Q: What does r²SCAN give for Zr3S in #63?
A: The mean atomic volume is 20 Å^3/atom.